Simulation summary

crystal, space group, system, functional, remark, result
trigonal GST-147, -, -, r²SCAN+SOC, "The undoped crystal's own electrons and holes change the coefficient by 10 μV/K or more up to 10¹⁸ per cm³ at 300 K, up to 10¹⁹ at 600 K and up to 10²⁰ at 900 K, and the second set's often at heavier doping and lower temperature too. Those values hang on the gap, and on giving electrons and holes the same relaxation time. r2SCAN usually makes a gap too narrow. HSE06 gives these bands a gap of 0.10 eV", ratio of a-axis electrical conductivity to relaxation time at 900 K without doping 5.3 ×10¹⁸ per Ω m s; undoped electrical conductivity over relaxation time along the c axis at 600 K 0.40 ×10¹⁸ per Ω m s
rhombohedral Co8FeSc3, "R3m, #160", -, r²SCAN+SOC, -, μ_orb of Fe (spins ∥ c) 0.082 Bohr magnetons; Fe orbital magnetic moment (spin quantization axis along a) 0.086 Bohr magnetons
monoclinic lanthanum manganite, "C2/c, #15", -, r²SCAN+U, -, Mn quadrupolar coupling constant CQ (absolute value) 6.43 MHz; highest Mn NQR frequency 1.70 MHz
tetragonal AuMn3Pd2, "P4/mmm, #123", -, r²SCAN+SOC, -, magnetic anisotropy energy density -0.41 MJ/m³; magnetocrystalline anisotropy energy -0.078 meV per magnetic atom
orthorhombic Fe2Pd2Pt, "Immm, #71", -, DFT (r2SCAN), -, EFG asymmetry (Pd) 0.13
TlBe2F5, C2/c, electrons, r²SCAN+SOC, -, thermopower S with 1e+21 carriers/cm³ at 600 K -48 μV/K
monoclinic FeNi2Se6, "C2/m, #12", -, r²SCAN+rVV10, -, "Drude plasma frequency 2.46 eV; square root of the mean-square Fermi velocity 4.02 ×10⁵ m/s; λ × ρ0 35.6 ×10⁻¹⁶ Ω m²; lowest plasma frequency ωp 1.78 eV; ωp,max 2.80 eV; resistivity–mean free path product along the best axis 27.1 ×10⁻¹⁶ Ω m²"
A-gadolinia, -, Gd 3d5/2, hybrid DFT (HSE06), -, core-electron binding energy (CEBE) measured from the VB top 1179.61 eV
fergusonite YNbO4, C2/c, Nb vacancy, r²SCAN with HSE06 band edges, -, unpaired-electron count n_unp at a net charge of +3 2
P4/nmm BaHfN2(001) on Pnma BaH2(001), -, -, r²SCAN+rVV10 with HSE06 band edges, this method missed its lab check, band offset CBM(film) − CBM(substrate) -0.04 eV
tetragonal Ni3Pt4Si, "I4/mmm, #139", -, r²SCAN+SOC, -, μ_orb of Pt (spins ∥ c) 0.050 Bohr magnetons; μ_orb of Si (spins ∥ c) -0.005 Bohr magnetons; orbital moment μL of Pt with magnetisation parallel to [110] 0.049 Bohr magnetons; orbital moment μL of Si with magnetisation parallel to [110] -0.006 Bohr magnetons
orthorhombic B2CrMo2, "Immm, #71", -, DFT (r2SCAN), -, mean Cr spin moment together with the spin it induces in its surroundings 0.26 Bohr magnetons
Ag(001) in contact with orthorhombic perovskite-structured NaTaO3(010), -, -, r²SCAN+rVV10, this method failed a lab check: a work of adhesion's change between two substrates, "work of interfacial separation per unit area 0.56 J/m^2; effective work of adhesion min(W_sep, 2γ_metal) 0.56 J/m^2; θc 124 °"
monoclinic Br4Cl3Rb8, "C2/m, #12", -, hybrid DFT (HSE06), -, calculated band gap 0.67 eV
BaPt2Zn4, P42/mnm, -, DFT (r2SCAN), -, Vzz at the Pt nucleus 33.1 ×10²¹ V/m²; EFG asymmetry (Pt) 0.35
orthorhombic Co14GeNi, "Amm2, #38", -, r²SCAN+SOC, -, magnetic anisotropy energy density 0.10 MJ/m³; magnetocrystalline anisotropy energy 0.0074 meV per magnetic atom
monoclinic sodium yttrium oxide, "C2/c, #15", negative charge carriers (e⁻), HSE06+SOC, -, "(PF/τ)_max (300 K, abs(S) ≥ 100 μV/K) 6.7 ×10¹⁰ W/(m K² s)"
tetragonal Cu2MgMnS4, "I-42m, #121", -, DFT (r2SCAN), -, square root of the c-axis mean-square displacement (MSD) of Cu at 298 K 0.136 Å; rms thermal displacement of Cu atoms normal to the c axis at 298 K 0.122 Å; square root of the c-axis mean-square displacement (MSD) of Mg at 298 K 0.132 Å; rms thermal displacement of Mg atoms normal to the c axis at 298 K 0.125 Å; square root of the c-axis mean-square displacement (MSD) of Mn at 298 K 0.106 Å; rms thermal displacement of Mn atoms normal to the c axis at 298 K 0.113 Å
benitoite-type KMgO9P3, -, "C substituting for O, site 12l at 0.07 0.41 0.12, in the growth that favours it most", r²SCAN with HSE06 band edges, -, defect formation energy at the valence band maximum (q = +3) 0.35 eV
hexagonal In2La6Ru, "P-62m, #189", -, DFT (r2SCAN), -, In quadrupolar coupling constant CQ (absolute value) 278 MHz; highest In NQR frequency 46.4 MHz
monoclinic Ag2Hg2S6U, "C2/m, #12", -, r²SCAN+rVV10, -, Vzz at the Hg nucleus -55.0 ×10²¹ V/m²; EFG asymmetry (Hg) 0.15; Hg quadrupolar coupling constant CQ (absolute value) 515 MHz; highest Hg NQR frequency 258 MHz
tetragonal Ca2PtZn, "P4/mmm, #123", -, DFT (r2SCAN), -, Vzz at the Pt nucleus -7.74 ×10²¹ V/m²; EFG asymmetry (Pt) 0.01
Mg3RhIr2Ga3, P-62m, 193Ir Mössbauer spectrum, DFT (r2SCAN), -, Mössbauer quadrupole splitting of iridium -0.48 mm/s; Vzz at the Ir nucleus -3.10 ×10²¹ V/m²; EFG asymmetry (Ir) 0.00
monoclinic PaPu2Rb3Se6, "C2/m, #12", -, r²SCAN+rVV10, -, mean atoms-in-molecules (AIM) basin volume for Rb 28.6 Å^3; mean atoms-in-molecules (AIM) basin volume for Pa 22.1 Å^3; mean atoms-in-molecules (AIM) basin volume for Pu 22.9 Å^3; mean atoms-in-molecules (AIM) basin volume for Se 38.1 Å^3
triclinic F6I2Os, "P-1, #2", -, r²SCAN+rVV10, -, Vzz at the Os nucleus 3.99 ×10²¹ V/m²; EFG asymmetry (Os) 0.73; Os quadrupolar coupling constant CQ (absolute value) 82.9 MHz; highest Os NQR frequency 44.9 MHz
Ba5In4Te4S7, Imm2, -, r²SCAN+SOC, -, undoped electrical conductivity over relaxation time along the c axis at 900 K 0.00015 ×10¹⁸ per Ω m s
hexagonal GaInO3, "P63/mmc, #194", "Cl substituting for O, site 4f at 1/3 2/3 0.09, in the growth that favours it most", r²SCAN with HSE06 band edges, further charges may be stable, defect formation energy at the valence band maximum (q = +1) -0.97 eV
triclinic AgF6Mn, "P-1, #2", -, r²SCAN+U, -, "RMS atomic displacement (F, a axis, 298 K) 0.138 Å; u_rms(F) along b at 298 K 0.143 Å; square root of the c-axis mean-square displacement (MSD) of F at 298 K 0.139 Å"
hexagonal Bi2CuZr6, "P-62m, #189", "neutral Bi-site vacancy, Bi-rich", DFT (r2SCAN), "ends as Cu on Bi's site, 4.9 Å from a vacancy of Cu", E_f 3.34 eV
orthorhombic AuCuMgRh, "Pmmm, #47", Mössbauer hyperfine parameters of 197Au, DFT (r2SCAN), -, Mössbauer quadrupole splitting of gold 2.54 mm/s; Vzz at the Au nucleus 23.7 ×10²¹ V/m²; EFG asymmetry (Au) 0.27
tetragonal CaMnNbO6Sr, "I-4m2, #119", -, r²SCAN+SOC, -, orbital moment μL of Mn with magnetisation parallel to [110] -0.003 Bohr magnetons
hexagonal Ge2IrRhZn4, "P-6m2, #187", Mössbauer hyperfine parameters of 193Ir, DFT (r2SCAN), -, Mössbauer quadrupole splitting of iridium -0.80 mm/s; Vzz at the Ir nucleus -5.20 ×10²¹ V/m²; EFG asymmetry (Ir) 0.00